First-principles data

- InTi₂YC in No. 123: HSE atomic volume 18 Å^3/atom
- ordered WSi₀.₅Ge₀.₅ in No. 65: GGA-PBEsol atomic volume 15 Å^3/atom
- HgNaCsS₂ in No. 119: PET-OMat-S (machine-learned potential) atomic volume 29 Å^3/atom
- ordered Ga₀.₇₅Al₀.₂₅As in No. 156: GGA-PBEsol atomic volume 23 Å^3/atom